Calculated properties

rutile SnO2 (P42/mnm), gap: HSE06, wavelength: 589, thickness: 500 / an independent-particle absorption spectrum (r2SCAN, shifted to HSE06's gap) / theoretical height of the onset of absorption above the band gap 0.78 eV / spread of the onset of absorption between polarisations 0.67 eV / absorption coefficient at 589 nm 0.00 per μm / limiting solar efficiency of a film 500 nm thick 0.7 % / refractive index at 589 nm 1.98 / birefringence at 589 nm 0.074 [experimental value: refractive index 2 (at 589 nm), size of the birefringence 0.1 (cassiterite, single crystal, natural gem)]
ZnSnS2 (Pnma), gap: HSE06, wavelength: 589, thickness: 500 / an independent-particle absorption spectrum (r2SCAN, shifted to HSE06's gap) / theoretical height of the onset of absorption above the band gap 0.57 eV / refractive index at 589 nm 3.05 / birefringence at 589 nm 0.058
TeSe (P3_221), gap: HSE06, wavelength: 589, thickness: 500 / an independent-particle absorption spectrum (r2SCAN+D4, shifted to HSE06's gap) / theoretical height of the onset of absorption above the band gap 0.10 eV / spread of the onset of absorption between polarisations 0.21 eV / absorption coefficient at 589 nm 23.35 per μm / limiting solar efficiency of a film 500 nm thick 29.0 % / refractive index at 589 nm 4.53 / birefringence at 589 nm 1.288 [experimental value: TeSe (phase not stated): refractive index 2.8 (film, at 550 nm)]
Cs2NaSb (P63/mmc), gap: own, wavelength: 589, thickness: 500 / r2SCAN / theoretical height of the onset of absorption above the band gap 0.27 eV / theoretical Kane energy of the transition across the least direct gap 0.00 eV / spread of the onset of absorption between polarisations 0.14 eV / absorption coefficient at 589 nm 32.90 per μm / limiting solar efficiency of a film 500 nm thick 22.0 % / refractive index at 589 nm 3.00
InGa3Se4 (R3m), gap: HSE06, wavelength: 589, thickness: 500 / an independent-particle absorption spectrum (r2SCAN+rVV10, shifted to HSE06's gap) / theoretical height of the onset of absorption above the band gap 0.21 eV / spread of the onset of absorption between polarisations 1.23 eV / absorption coefficient at 589 nm 1.57 per μm / limiting solar efficiency of a film 500 nm thick 22.9 % / refractive index at 589 nm 2.94 / birefringence at 589 nm 0.012
RaHfS3 (I4/mcm), gap: HSE06, wavelength: 589, thickness: 500 / an independent-particle absorption spectrum (r2SCAN+rVV10, shifted to HSE06's gap) / theoretical height of the onset of absorption above the band gap 0.21 eV / refractive index at 589 nm 3.29 / birefringence at 589 nm 0.012
InAl2P3 (Imm2), gap: HSE06, wavelength: 589, thickness: 500 / an independent-particle absorption spectrum (r2SCAN+rVV10, shifted to HSE06's gap) / theoretical height of the onset of absorption above the band gap 1.01 eV / spread of the onset of absorption between polarisations 0.15 eV / absorption coefficient at 589 nm 0.00 per μm / limiting solar efficiency of a film 500 nm thick 2.2 % / refractive index at 589 nm 3.02 / birefringence at 589 nm 0.033
NbOClF (C2), gap: HSE06, wavelength: 459, thickness: 500 / an independent-particle absorption spectrum (r2SCAN+rVV10, shifted to HSE06's gap) / theoretical height of the onset of absorption above the band gap 0.27 eV / refractive index at 459 nm 2.35 / birefringence at 459 nm 0.724
Na4ZnPCl3 (P63/mmc), gap: HSE06, wavelength: 589, thickness: 500 / an independent-particle absorption spectrum (r2SCAN, shifted to HSE06's gap) / theoretical height of the onset of absorption above the band gap 0.03 eV / refractive index at 589 nm 2.12 / birefringence at 589 nm 0.429
SrBr2O4 (Fddd), gap: HSE06, wavelength: 589, thickness: 500 / an independent-particle absorption spectrum (r2SCAN, shifted to HSE06's gap) / theoretical height of the onset of absorption above the band gap 0.38 eV / spread of the onset of absorption between polarisations 0.16 eV / absorption coefficient at 589 nm 0.00 per μm / limiting solar efficiency of a film 500 nm thick 0.7 % / refractive index at 589 nm 1.97 / birefringence at 589 nm 0.495
TiNbSbO6 (C2), gap: G0W0, wavelength: 589, thickness: 500 / an independent-particle absorption spectrum (r2SCAN, shifted to G0W0's gap) / theoretical height of the onset of absorption above the band gap 0.03 eV / refractive index at 589 nm 2.39 / birefringence at 589 nm 0.096
KNaPdTe2 (Cmc21), gap: own, wavelength: 2000, thickness: 500 / r2SCAN / theoretical height of the onset of absorption above the band gap 0.44 eV / theoretical Kane energy of the transition across the least direct gap 0.76 eV / spread of the onset of absorption between polarisations 0.11 eV / absorption coefficient at 2000 nm 0.00 per μm / limiting solar efficiency of a film 500 nm thick 19.7 %
Na2PdSe2 (Cmc2_1), gap: own, wavelength: 589, thickness: 500 / r2SCAN / theoretical height of the onset of absorption above the band gap 0.51 eV / theoretical Kane energy of the transition across the least direct gap 0.21 eV / spread of the onset of absorption between polarisations 0.10 eV / absorption coefficient at 589 nm 28.85 per μm / limiting solar efficiency of a film 500 nm thick 17.8 % / refractive index at 589 nm 3.63
RbSb(BF4)F3 (P2_13), gap: HSE06, wavelength: 193, thickness: 500 / an independent-particle absorption spectrum (r2SCAN, shifted to HSE06's gap) / theoretical height of the onset of absorption above the band gap 0.06 eV / refractive index at 193 nm 1.67 / birefringence at 193 nm 0.000
Rb4ZnO3 (P6_3/mmc), gap: HSE06, wavelength: 589, thickness: 500 / an independent-particle absorption spectrum (r2SCAN, shifted to HSE06's gap) / theoretical height of the onset of absorption above the band gap 0.01 eV / refractive index at 589 nm 1.76 / birefringence at 589 nm 0.027
Sr2NbN3 (Cmc2_1), gap: HSE06, wavelength: 589, thickness: 500 / an independent-particle absorption spectrum (PBE, shifted to HSE06's gap) / theoretical height of the onset of absorption above the band gap 0.30 eV / spread of the onset of absorption between polarisations 0.14 eV / absorption coefficient at 589 nm 0.00 per μm / limiting solar efficiency of a film 500 nm thick 0.7 % / Abbe number 14.6